At the DFT (r2SCAN) level, ordered Hf0.25Zr0.75N (#166) shows a net transport spin polarization along the majority-spin direction of 0.00 %, a ħω_p (minimum over directions) of 7.53 eV, a maximum directional plasma frequency ωp,max of 8.09 eV, a resistivity scaling figure of merit ρ0 × λ of 7.8 10⁻¹⁶ Ω m², a ρ × λ (best axis) of 7.5 10⁻¹⁶ Ω m² and a worst-axis ρλ product of 8.5 10⁻¹⁶ Ω m². According to DFT (r2SCAN), Zr3InH2 (Ama2) has a net transport spin polarization along the majority-spin direction of 35 %, a ħω_p (minimum over directions) of 3.05 eV, a maximum directional plasma frequency ωp,max of 3.32 eV, a resistivity scaling figure of merit ρ0 × λ of 15.7 10⁻¹⁶ Ω m², a ρ × λ (best axis) of 15.2 10⁻¹⁶ Ω m² and a worst-axis ρλ product of 16.8 10⁻¹⁶ Ω m². According to DFT (r2SCAN), SrAlGe (#187) has a net transport spin polarization along the majority-spin direction of 0.00 %, a ħω_p (minimum over directions) of 3.40 eV, a maximum directional plasma frequency ωp,max of 4.36 eV, a resistivity scaling figure of merit ρ0 × λ of 19.6 10⁻¹⁶ Ω m², a ρ × λ (best axis) of 17.3 10⁻¹⁶ Ω m² and a worst-axis ρλ product of 26.7 10⁻¹⁶ Ω m². At the DFT (r2SCAN) level, K3BaNb4O12 (#229) shows a net transport spin polarization along the majority-spin direction of 0.00 %, a ħω_p (minimum over directions) of 2.87 eV, a maximum directional plasma frequency ωp,max of 2.87 eV, a resistivity scaling figure of merit ρ0 × λ of 31.2 10⁻¹⁶ Ω m², a ρ × λ (best axis) of 31.2 10⁻¹⁶ Ω m² and a worst-axis ρλ product of 31.2 10⁻¹⁶ Ω m². At the r2SCAN+rVV10 level, Ga2SnBi2 (#139) shows a net transport spin polarization along the majority-spin direction of 0.00 %, an RMS Fermi velocity vF,rms of 11.56 10⁵ m/s, a ħω_p (minimum over directions) of 7.07 eV, a resistivity scaling figure of merit ρ0 × λ of 10.2 10⁻¹⁶ Ω m², a ρ × λ (best axis) of 9.5 10⁻¹⁶ Ω m² and a worst-axis ρλ product of 12.2 10⁻¹⁶ Ω m². According to DFT (r2SCAN), AlB (R-3m) has a net transport spin polarization along the majority-spin direction of 0.00 %, a ħω_p (minimum over directions) of 9.59 eV, a maximum directional plasma frequency ωp,max of 9.90 eV, a resistivity scaling figure of merit ρ0 × λ of 7.7 10⁻¹⁶ Ω m², a ρ × λ (best axis) of 7.6 10⁻¹⁶ Ω m² and a worst-axis ρλ product of 8.0 10⁻¹⁶ Ω m². According to DFT (PBEsol), AuPb3 (#121) has a net transport spin polarization along the majority-spin direction of 0.00 %. According to DFT (r2SCAN), Co2Ge3 (#15) has a net transport spin polarization along the majority-spin direction of -9 %, a ħω_p (minimum over directions) of 1.47 eV, a maximum directional plasma frequency ωp,max of 1.79 eV, a resistivity scaling figure of merit ρ0 × λ of 44.2 10⁻¹⁶ Ω m², a ρ × λ (best axis) of 39.9 10⁻¹⁶ Ω m² and a worst-axis ρλ product of 54.1 10⁻¹⁶ Ω m². According to DFT (r2SCAN), Sr4Se3 (#166) has a net transport spin polarization along the majority-spin direction of 0.00 %, a ħω_p (minimum over directions) of 0.50 eV, a maximum directional plasma frequency ωp,max of 1.23 eV, a resistivity scaling figure of merit ρ0 × λ of 131.7 10⁻¹⁶ Ω m², a ρ × λ (best axis) of 95.5 10⁻¹⁶ Ω m² and a worst-axis ρλ product of 547.1 10⁻¹⁶ Ω m². At the DFT (r2SCAN) level, SbTe2 (P-3m1) shows a net transport spin polarization along the majority-spin direction of 0.00 %, a ħω_p (minimum over directions) of 6.95 eV, a maximum directional plasma frequency ωp,max of 8.13 eV, a resistivity scaling figure of merit ρ0 × λ of 10.2 10⁻¹⁶ Ω m², a ρ × λ (best axis) of 8.7 10⁻¹⁶ Ω m² and a worst-axis ρλ product of 11.1 10⁻¹⁶ Ω m². At the DFT (r2SCAN) level, SrRhBi (#14) shows a net transport spin polarization along the majority-spin direction of 0.00 %, a ħω_p (minimum over directions) of 1.44 eV, a maximum directional plasma frequency ωp,max of 2.28 eV, a resistivity scaling figure of merit ρ0 × λ of 55.4 10⁻¹⁶ Ω m², a ρ × λ (best axis) of 40.3 10⁻¹⁶ Ω m² and a worst-axis ρλ product of 95.2 10⁻¹⁶ Ω m². At the r2SCAN+rVV10 level, CeRu2Ge2 (#139) shows a net transport spin polarization along the majority-spin direction of -34 %, an RMS Fermi velocity vF,rms of 3.61 10⁵ m/s, a ħω_p (minimum over directions) of 2.50 eV, a resistivity scaling figure of merit ρ0 × λ of 18.1 10⁻¹⁶ Ω m², a ρ × λ (best axis) of 9.9 10⁻¹⁶ Ω m² and a worst-axis ρλ product of 30.8 10⁻¹⁶ Ω m². At the DFT (r2SCAN) level, Hf3NbC4 (#166) shows a net transport spin polarization along the majority-spin direction of 0.00 %, a ħω_p (minimum over directions) of 3.89 eV, a maximum directional plasma frequency ωp,max of 4.40 eV, a resistivity scaling figure of merit ρ0 × λ of 17.0 10⁻¹⁶ Ω m², a ρ × λ (best axis) of 15.8 10⁻¹⁶ Ω m² and a worst-axis ρλ product of 20.0 10⁻¹⁶ Ω m². According to DFT (r2SCAN), SrCu5P3 (#63) has a net transport spin polarization along the majority-spin direction of 0.00 %, a ħω_p (minimum over directions) of 2.22 eV, a maximum directional plasma frequency ωp,max of 4.33 eV, a resistivity scaling figure of merit ρ0 × λ of 19.8 10⁻¹⁶ Ω m², a ρ × λ (best axis) of 12.7 10⁻¹⁶ Ω m² and a worst-axis ρλ product of 41.5 10⁻¹⁶ Ω m². At the r2SCAN+D4 level, LiZrSb (#129) shows a net transport spin polarization along the majority-spin direction of 0.00 %, an RMS Fermi velocity vF,rms of 3.63 10⁵ m/s, a plasma frequency ωp along a of 2.36 eV, a plasma frequency for light polarized along b of 2.36 eV, an ωp,c of 3.13 eV and a ħω_p (minimum over directions) of 2.36 eV. According to DFT (r2SCAN), Sc2OsZn (#123) has a net transport spin polarization along the majority-spin direction of 0.00 %, a ħω_p (minimum over directions) of 4.42 eV, a maximum directional plasma frequency ωp,max of 5.32 eV, a resistivity scaling figure of merit ρ0 × λ of 12.4 10⁻¹⁶ Ω m², a ρ × λ (best axis) of 10.1 10⁻¹⁶ Ω m² and a worst-axis ρλ product of 14.0 10⁻¹⁶ Ω m². At the DFT (r2SCAN) level, Mg2Pt2Ga (#71) shows a net transport spin polarization along the majority-spin direction of 0.00 %, a ħω_p (minimum over directions) of 5.06 eV, a maximum directional plasma frequency ωp,max of 8.62 eV, a resistivity scaling figure of merit ρ0 × λ of 11.5 10⁻¹⁶ Ω m², a ρ × λ (best axis) of 7.3 10⁻¹⁶ Ω m² and a worst-axis ρλ product of 19.4 10⁻¹⁶ Ω m². According to DFT (r2SCAN), Sc3Se2S2 (#12) has a net transport spin polarization along the majority-spin direction of 0.00 %, a ħω_p (minimum over directions) of 2.50 eV, a maximum directional plasma frequency ωp,max of 3.75 eV, a resistivity scaling figure of merit ρ0 × λ of 27.3 10⁻¹⁶ Ω m², a ρ × λ (best axis) of 18.5 10⁻¹⁶ Ω m² and a worst-axis ρλ product of 40.7 10⁻¹⁶ Ω m². At the DFT (r2SCAN) level, LiHf3N4 (#139) shows a net transport spin polarization along the majority-spin direction of 0.00 %, a ħω_p (minimum over directions) of 4.13 eV, a maximum directional plasma frequency ωp,max of 5.39 eV, a resistivity scaling figure of merit ρ0 × λ of 18.0 10⁻¹⁶ Ω m², a ρ × λ (best axis) of 16.2 10⁻¹⁶ Ω m² and a worst-axis ρλ product of 23.4 10⁻¹⁶ Ω m². According to DFT (r2SCAN), Ni2Se (#129) has a net transport spin polarization along the majority-spin direction of 0.00 %, a ħω_p (minimum over directions) of 3.64 eV, a maximum directional plasma frequency ωp,max of 4.88 eV, a resistivity scaling figure of merit ρ0 × λ of 8.7 10⁻¹⁶ Ω m², a ρ × λ (best axis) of 7.5 10⁻¹⁶ Ω m² and a worst-axis ρλ product of 12.9 10⁻¹⁶ Ω m². According to DFT (r2SCAN), Lu2CoGa8 (#123) has a net transport spin polarization along the majority-spin direction of 0.00 %, a ħω_p (minimum over directions) of 3.54 eV, a maximum directional plasma frequency ωp,max of 5.84 eV, a resistivity scaling figure of merit ρ0 × λ of 14.4 10⁻¹⁶ Ω m², a ρ × λ (best axis) of 11.7 10⁻¹⁶ Ω m² and a worst-axis ρλ product of 27.3 10⁻¹⁶ Ω m². According to r2SCAN+rVV10, Cu2GeSe4 (#121) has a net transport spin polarization along the majority-spin direction of 0.00 %, an RMS Fermi velocity vF,rms of 3.46 10⁵ m/s, a ħω_p (minimum over directions) of 3.34 eV, a resistivity scaling figure of merit ρ0 × λ of 16.1 10⁻¹⁶ Ω m², a ρ × λ (best axis) of 15.4 10⁻¹⁶ Ω m² and a worst-axis ρλ product of 17.6 10⁻¹⁶ Ω m². According to DFT (r2SCAN), Nb2N3 (#62) has a net transport spin polarization along the majority-spin direction of 0.00 %, a ħω_p (minimum over directions) of 1.68 eV, a maximum directional plasma frequency ωp,max of 3.54 eV, a resistivity scaling figure of merit ρ0 × λ of 25.2 10⁻¹⁶ Ω m², a ρ × λ (best axis) of 13.8 10⁻¹⁶ Ω m² and a worst-axis ρλ product of 61.9 10⁻¹⁶ Ω m². According to DFT (r2SCAN), Pt2B (P63/mmc) has a net transport spin polarization along the majority-spin direction of 0.00 %.